Calculations on a Ga atom (bonded to 4 O; 3.92 Å from the defect) at interstitial H (charge -1; as H on metal; nearest metals Zn at 1.7 Å, In at 2.2 Å, In at 2.2 Å, Ga at 2.9 Å and In at 3.3 Å) in amorphous InGaZnO4 of low density (4.75 g/cm³) with LAK on r2SCAN geometries (remark: such values missed their lab check; a learned potential made the glass; usually not the lowest form at this charge; includes a lasting rearrangement of the glass) yield a quadrupole coupling C_Q of ⁷¹Ga of 12.6 MHz.